First-principles data

| Compound | Theory | Remark | Thermochemical threshold energy at 0 K [eV] |
|---|---|---|---|
| dissociative attachment (e + WO → W + O⁻, gas phase) | ωB97M-V//ωB97X-D3(BJ) | not checked against measurements; includes a large, rough spin-orbit shift; a ground state's spin is unsure | 5.84 |
| gas-phase ion-pair formation e⁻ + Si(O)HMe → Si(O)Me⁺ + H⁻ + e⁻ | PBE0-D3(BJ)//ωB97X-D3(BJ) | not checked against measurements | 11.08 |
| the gas-phase ion-pair formation e⁻ + Mo(SiMe3)F5 → Mo(SiMe3)F4⁺ (rearranged) + F⁻ + e⁻ | r²SCAN-D4//ωB97X-D3(BJ) | not checked against measurements; the neutral has a lower form | 7.65 |
| dissociative ionization of gaseous Al(NCO)2 to Al(NCO)⁺ + NCO + 2e⁻ by electron impact | PBE0-D3(BJ)//ωB97X-D3(BJ) | not checked against measurements | 12.34 |